Computed values

* Cs [No. 229]: r²SCANh (remark: from a calculation that gave no moduli) elastic tensor component C11 2.1 GPa, elastic tensor component C12 1.8 GPa, elastic tensor component C13 1.8 GPa, elastic tensor component C33 2.1 GPa, elastic tensor component C44 1.4 GPa, elastic tensor component C66 1.4 GPa; vs measured: C11 = 2.47 GPa (bcc), C12 = 2.06 GPa (cubic, single crystal, 78 K), C44 = 1.44 GPa (bcc, single crystal, 280 K)
* MgIn2S4 [Imma]: r²SCAN+D3 (remark: in the model cell's axes, which needn't be the real crystal's) elastic tensor component C11 132 GPa, elastic tensor component C12 38.9 GPa, elastic tensor component C13 67.0 GPa, elastic tensor component C33 98.5 GPa, elastic tensor component C44 42.6 GPa, elastic tensor component C66 15.8 GPa